DFT results

tetragonal NpCu₄Al₈ (space group I4/mmm) | r²SCAN (remark: metallic, and in good metals electrons carry most of the heat) | K/μ 1.47 | longitudinal sound velocity 6.04 km s⁻¹ | transverse elastic wave velocity vt 3.61 km s⁻¹ | Debye velocity 3.99 km s⁻¹ | T_Debye 482 K | minimum lattice thermal conductivity 1.2 W/(m K)
monoclinic Li₃AmBr₆ (space group C2) | r²SCAN+rVV10 | mh* (7° from a*) 2.2 m_0 | hole mass along the b-axis 4.4 m_0 | hole effective mass at 7° from the c axis 14 m_0
K3TcO2(CN)4 (space group P-1) | r²SCAN shifted to the HSE06 gap | refractive index n for 589 nm light polarised at 54° to the c axis 1.65 | index of refraction at 29° to the b-axis for a wavelength of 589 nm 1.70 | n (λ = 589 nm, E at 26° to a) 1.89
tetragonal IrZn₂Al (space group I4/mmm), 193Ir Mössbauer effect | r²SCAN | Ir isomer shift δ (vs. Ir metal) -0.38 mm/s
tetragonal CaNi₄AsP₂ (space group P4/mmm) | r²SCAN | n(P 3p) per atom summed over filled states 4.0 | occupied P 3p band center relative to the Fermi level -4.82 eV
LaAl3Ge2 (space group P63/mmc) | r²SCAN | mean atoms-in-molecules (AIM) basin volume for La 23.3 Å^3 | mean atoms-in-molecules (AIM) basin volume for Al 14.1 Å^3 | mean atoms-in-molecules (AIM) basin volume for Ge 27.4 Å^3
cubic NpIn₃ (space group Pm3̄m), 237Np Mössbauer effect | r²SCAN | Np Mössbauer isomer shift with respect to NpAl₂ 17 mm/s
monoclinic Rb₂GeTeS₂ (space group C2/m) | r²SCAN+rVV10 | Ge-site Vzz -9.21 ×10²¹ V/m² | asymmetry parameter of the electric field gradient at Ge 0.70 | Ge NQCC (absolute value) 43.6 MHz | highest nuclear quadrupole resonance frequency of germanium 6.97 MHz | Te-site Vzz 68.2 ×10²¹ V/m² | asymmetry parameter of the electric field gradient at Te 0.02
rhombohedral RbTl(SeO₄)₂ (space group R3̄) | r²SCAN | n(Rb 4p) per atom summed over filled states 6.0 | centroid of the occupied Rb 4p PDOS (E_VBM = 0) -7.64 eV | n(Tl 6s) per atom summed over filled states 0.7 | centroid of the occupied Tl 6s PDOS (E_VBM = 0) -5.56 eV | n(Tl 6p) per atom summed over filled states 0.7 | centroid of the occupied Tl 6p PDOS (E_VBM = 0) -4.08 eV
monoclinic CaCuF₅ (space group C2/c) | r²SCAN shifted to the HSE06 gap | photon energy at which the direct absorption coefficient reaches 1 μm⁻¹ 3.60 eV | calculated energy difference ΔE (absorption onset minus band gap) 0.01 eV | photon energy at which the direct absorption coefficient reaches 10 μm⁻¹ 4.20 eV | α_dir(589 nm) 0.00 per μm | ideal solar cell efficiency η (thickness L = 0.5 μm, direct absorption) 0.9 %
half-Heusler TbPtSb | r²SCAN shifted to the HSE06 gap (remark: 4f levels left out) | long-wavelength index of refraction 3.99 | optical dielectric constant 16.0 | real part of the complex refractive index at 589 nm 4.88 | photon energy at which the direct absorption coefficient reaches 1 μm⁻¹ 0.87 eV | calculated energy difference ΔE (absorption onset minus band gap) 0.06 eV | photon energy at which the direct absorption coefficient reaches 10 μm⁻¹ 1.61 eV
Ca3Bi2Te6 (space group R-3m) | r²SCAN+rVV10 | C11 71.5 GPa | C12 19.3 GPa | C13 21.6 GPa | C33 43.4 GPa | C44 24.9 GPa | C14 -10.4 GPa